Computed values

compound	system	method	remark	result
the aqueous cleavage of the Si-N bond of Si(OSiH3)2(NH2)-NHSiH3 (a cluster model of silicon oxynitride) by H3PO4	3 further explicit waters, etchant at 1 mol/L, associative path	LC-ωPBE-D3(BJ)/SMD//B3LYP-D4	this method missed its lab check; probably overstates the barrier, as another protonated group would leave first; ωB97M-V's Si-N barriers are far below those from measured etch rates	Gibbs energy barrier at 25 °C (largest rise from the reactants or any minimum reached first) 22.5 kJ/mol; log10 of the Eyring rate per bond in s⁻¹ (25 °C, 1 mol/L of etchant) 8.9
the aqueous cleavage of the Si-O bond of Si(OH)2-O in the ring Si(OH)2O(SiH2O)3 (a cluster model of SiO2) by HF with H3O⁺	3 further explicit waters, etchant at 1 mol/L, its parts already together, associative path	ωB97M-V/SMD//B3LYP-D4	this method missed its lab check	Gibbs energy barrier at 25 °C (largest rise from the reactants or any minimum reached first) 59.2 kJ/mol; log10 of the Eyring rate per bond in s⁻¹ (25 °C, 1 mol/L of preassociated etchant) 2.4
wet-etch reaction in which aqueous HF₂⁻ cleaves the Si-N bond of SiH₃-NHSiH₃ (a molecular model of polysilazane or H-rich nitride)	3 extra explicit H2O, [etchant] = 1 M, associative alternative to the lowest pathway found	r²SCAN-D4/SMD//B3LYP-D4	this method missed its lab check; rough, as a constrained structure stands in for a saddle; ωB97M-V's Si-N barriers are far below those from measured etch rates	Gibbs energy barrier at 25 °C (largest rise from the reactants or any minimum reached first) 45.1 kJ/mol
rupture of the Si–N linkage upon OH⁻ attack on Si(NH₂)F₂–NHSiH₃ (a molecular model of silicon nitride) in aqueous media	3 extra explicit H2O, [etchant] = 1 M, associative alternative to the lowest pathway found	DLPNO-CCSD(T)/CBS//B3LYP-D4 plus ωB97M-V/SMD solvation	this method missed its lab check; ωB97M-V's Si-N barriers are far below those from measured etch rates	Gibbs energy barrier at 25 °C (largest rise from the reactants or any minimum reached first) 55.6 kJ/mol
the aqueous cleavage of the Si-H bond of Si(OSiH3)3-H (a cluster model of silicon's native oxide) by two HF	3 further explicit waters, etchant at 1 mol/L, its parts already together, associative path	LC-ωPBE-D3(BJ)/SMD//B3LYP-D4	this method missed its lab check	Gibbs energy barrier at 25 °C (largest rise from the reactants or any minimum reached first) 94.8 kJ/mol; log10 of the Eyring rate per bond in s⁻¹ (25 °C, 1 mol/L of preassociated etchant) -3.8
aqueous oxidation of the Si-Si bond of Si(OSiH3)2(SiH3)-SiH3 (a cluster model of silicon under its native oxide) by peracetic acid	3 more waters included explicitly, 1 mol dm⁻³ etchant, oxidation proceeds stepwise	r²SCAN-D4/SMD//B3LYP-D4	this method missed its lab check	Gibbs energy barrier at 25 °C (largest rise from the reactants or any minimum reached first) 64.2 kJ/mol; log10 of the Eyring rate per bond in s⁻¹ (25 °C, 1 mol/L of etchant) 1.5
Si–O bond-breaking reaction with two HF in aqueous etching of SiO₂, modeled by the Si(OH)₂F-OSiH₃ cluster	3 additional explicit water molecules, 1 M preassociated etchant, associative pathway	ωB97M-V/SMD//B3LYP-D4	this method missed its lab check	Gibbs energy barrier at 25 °C (largest rise from the reactants or any minimum reached first) 46.9 kJ/mol; log10 of the Eyring rate per bond in s⁻¹ (25 °C, 1 mol/L of preassociated etchant) 4.6
aqueous Si(OSiH₃)F₂-OSiH₃ + HF + H₃O⁺ reaction (Si–O cleavage, SiO₂ cluster model)	3 additional explicit water molecules, 1 M preassociated etchant, associative pathway	DLPNO-CCSD(T)/CBS//B3LYP-D4 plus ωB97M-V/SMD solvation	this method missed its lab check	Gibbs energy barrier at 25 °C (largest rise from the reactants or any minimum reached first) 59.3 kJ/mol; log10 of the Eyring rate per bond in s⁻¹ (25 °C, 1 mol/L of preassociated etchant) 2.4
wet-etch step in which aqueous F⁻ breaks the Ge-Si bond of the SiGe cluster model Ge(SiH₃)(OH)₂-SiH₃	associative pathway, 3 additional explicit waters, etchant concentration 1 mol/L	PBE0-D3(BJ)/SMD//B3LYP-D4	this method missed its lab check; ωB97M-V's barriers for Ge and SiGe are far above those from measured etch rates	Gibbs energy barrier at 25 °C (largest rise from the reactants or any minimum reached first) 122.4 kJ/mol; log10 of the Eyring rate per bond in s⁻¹ (25 °C, 1 mol/L of etchant) -8.6
aqueous oxidation of the Si-H bond of Si(OH)-H on an edge of a ten-atom cage cut from silicon and capped with H, as on a (100) face (a cluster model of silicon) by H2O2	with 3 more explicit water molecules and 1 mol dm⁻³ etchant, oxidation in more than one step, not the most favourable route found	ωB97M-V/C-PCM//B3LYP-D4	this method missed its lab check; probably too high, as this functional overestimates saddles with a long O-O bond	Gibbs energy barrier at 25 °C (largest rise from the reactants or any minimum reached first) 129.3 kJ/mol
aqueous oxidation of the Si-Si bond of SiH3-SiH3 (a cluster model of silicon) by H2O2	3 more waters included explicitly, 1 mol dm⁻³ etchant, oxidation proceeds stepwise	r²SCAN-D4/SMD//B3LYP-D4	this method missed its lab check	Gibbs energy barrier at 25 °C (largest rise from the reactants or any minimum reached first) 89.6 kJ/mol; log10 of the Eyring rate per bond in s⁻¹ (25 °C, 1 mol/L of etchant) -2.9
wet-chemical oxidation of the Si-C bond in a SiOCH low-k dielectric (Si(OSiH₃)₃-CH₃ cluster) by aqueous H₂SO₅	3 further explicit waters, etchant at 1 mol/L, its parts already together, an alternative to the lowest path found, one-step oxidation	ωB97M-V/C-PCM//B3LYP-D4	this method missed its lab check; probably too high, as this functional overestimates saddles with a long O-O bond	Gibbs energy barrier at 25 °C (largest rise from the reactants or any minimum reached first) 197.2 kJ/mol